DFT results

compound; space group; case; method; remark; energy of formation [eV]
Zn5Cd2Te7; R3m, rhombohedral; neutral V(Te) (site 2 of 7), 42-site supercell, all Δμ = 0 relative to the elemental phases; rev-vdW-DF2; doubtful: it includes the strain energy of another functional's geometry; 2.81
Ta3LaO9; Pnma, orthorhombic; neutral La(i), 52-site supercell, all Δμ = 0 relative to the elemental phases; DFT-r2SCAN; -; 0.25
Ru3Sc4Si; P4/mmm, tetragonal; neutral O(i), 32-site supercell, all Δμ = 0 relative to the elemental phases; MACE-MPA-0 (machine-learned potential); -; -2.82
CoCN2; P63/mmc, hexagonal; neutral V(C), 32-site supercell, all Δμ = 0 relative to the elemental phases; DFT-PBEsol; -; 0.52
Hg3Cd4Te7; P1, triclinic; neutral V(Hg) (site 3 of 3), 28-site supercell, all Δμ = 0 relative to the elemental phases; DFT-r2SCAN; -; 1.89
RhLaSiN; P4/nmm, tetragonal; neutral La(Rh), 32-site supercell, all Δμ = 0 relative to the elemental phases; r²SCAN+D3(BJ)-ATM; -; 5.93
W3NbS6Se2; P3m1, trigonal; neutral V(W) (site 3 of 3), 48-site supercell, all Δμ = 0 relative to the elemental phases; HSE06+D3(BJ); doubtful: it includes the strain energy of another functional's geometry; 6.42
PdMg3; P63cm, hexagonal; neutral Pd(Mg) (site 4 of 4), Pd-rich limit, 24-atom supercell; MS-PBEl; doubtful: it includes the strain energy of another functional's geometry; -1.17
Bi2Na2K3Rb; P3m1, trigonal; neutral V(K) (next to 4 Bi, 3 K, 3 Na and 1 Rb), 32-site supercell, all Δμ = 0 relative to the elemental phases; DFT-r2SCAN; -; 1.35
Ga2TeS; Cm, monoclinic; neutral V(Ga) (site 1 of 6), 36-site supercell, all Δμ = 0 relative to the elemental phases; HSE06+D3(BJ); doubtful: it includes the strain energy of another functional's geometry; 3.09
La2Pt2SbP; P3m1; neutral Sb-on-P antisite, 24-atom cell, from the pure elements; DFT-PBEsol; -; 0.33
GaCuCa4; I422, tetragonal; neutral O(i), 24-site supercell, all Δμ = 0 relative to the elemental phases; MACE-MPA-0 (machine-learned potential); -; -5.34
Hg2CdMgSe4; P3m1, trigonal; neutral V(Mg), 32-site supercell, all Δμ = 0 relative to the elemental phases; MS1; doubtful: it includes the strain energy of another functional's geometry; 4.78
Mo3NbHf2; R-3m, rhombohedral; neutral Nb(Mo), 24-site supercell, all Δμ = 0 relative to the elemental phases; BLYP; doubtful: it includes the strain energy of another functional's geometry; 0.42
Co2BaB2; I4/mmm, tetragonal; neutral C(i), 25-site supercell, all Δμ = 0 relative to the elemental phases; r²SCAN+rVV10; -; 0.91
AlIn5As4Sb2; P1, triclinic; neutral V(As) (site 1 of 4), 24-site supercell, all Δμ = 0 relative to the elemental phases; DFT (LDA); doubtful: it includes the strain energy of another functional's geometry; 2.31
AlIn4N5; Cm, monoclinic; neutral V(N) (site 1 of 5), 30-site supercell, all Δμ = 0 relative to the elemental phases; MACE-MPA-0 (machine-learned potential); -; 1.81
InWO4; Cmmm, orthorhombic; neutral V(W), 24-site supercell, all Δμ = 0 relative to the elemental phases; DFT-PBEsol; -; 6.32
Zn4SrGe3; P4/mmm, tetragonal; neutral Zn(i), 32-site supercell, all Δμ = 0 relative to the elemental phases; DFT-HSE06; doubtful: it includes the strain energy of another functional's geometry; 1.59
Nb15Ta; Cmmm, orthorhombic; neutral O(i), Nb-rich limit, 32-atom supercell; r²SCAN+rVV10; -; -4.40
TaMn4Zn; F-43m; neutral Mn-on-Zn antisite, 24-atom cell, from the pure elements; MACE-MPA-0 (machine-learned potential); -; 0.16
TiGeTe4; -; neutral Te(Ti) in a sheet, 36-site supercell, all Δμ = 0 relative to the elemental phases; r²SCAN+D3(BJ); doubtful: it includes the strain energy of another functional's geometry; 3.63
Al6AsSb5; Pmm2; neutral As-on-Al antisite (site 4 of 4), 48-atom cell, from the pure elements; r²SCAN+SOC; doubtful: it includes the strain energy of another functional's geometry; 1.74
CaHf4S8; R-3m; neutral Hf vacancy (site 2 of 2), 26-atom cell, from the pure elements; DFT-HSE06; doubtful: it includes the strain energy of another functional's geometry; 5.93